First-principles data

## AuLi2P [P6_3/mmc]
DFT-LDA results
density of states within about 0.2 eV of the Fermi energy: 0.078 states/eV per atom

## WZrHfN3 [P3m1]
DFT-LDA results
density of states within about 0.2 eV of the Fermi energy: 0.419 states/eV per atom

## bcc magnesium
WC results
density of states within about 0.2 eV of the Fermi energy: 0.423 states/eV per atom

## MoP2 (molybdenum diphosphide) [Cmc2_1]
rSCAN results
density of states within about 0.2 eV of the Fermi energy: 0.160 states/eV per atom

## 2H-silver, (11-20)-plane biaxial strain: +0.75%
DFT (r2SCAN) results
density of states within about 0.2 eV of the Fermi energy: 0.277 states/eV per atom
mean carrier speed at the Fermi energy: 13.85 10⁵ m/s

## WTiCSi [R3m]
AM05 results
density of states within about 0.2 eV of the Fermi energy: 0.739 states/eV per atom
mean carrier speed at the Fermi energy: 3.724 10⁵ m/s

## GaPS2Se2 [P2/m]
DFT (PBEsol) results
density of states within about 0.2 eV of the Fermi energy: 0.324 states/eV per atom

## W3Mo2 [Fmmm], -3% biaxial strain in the (001) plane
WC results
density of states within about 0.2 eV of the Fermi energy: 0.532 states/eV per atom

## WGeSi [Cm], uniaxial strain ε = +3% along [010]
rSCAN results
density of states within about 0.2 eV of the Fermi energy: 0.111 states/eV per atom

## IrNiSi2 [Pmn21], +2.25% shear strain between [100] and [001]
DFT-LDA results
density of states within about 0.2 eV of the Fermi energy: 0.180 states/eV per atom
E_strain: 2.541 meV/atom
shear stress τ: 2.800 GPa

## MnS [P63/mmc], at 2.5 GPa
DFT (r2SCAN) results
remark: doubtful
density of states within about 0.2 eV of the Fermi energy: 0.088 states/eV per atom

## B1 hafnium nitride
r2SCAN+SOC results
density of states within about 0.2 eV of the Fermi energy: 0.298 states/eV per atom
mean carrier speed at the Fermi energy: 10.89 10⁵ m/s